intermetallic RuNiCu2Al4 in #38, cadmium dopant on an aluminum site (Cd(Al)) (site 1 of 2), 1 out of 16 by r2SCAN → substitutional energy 1.5 eV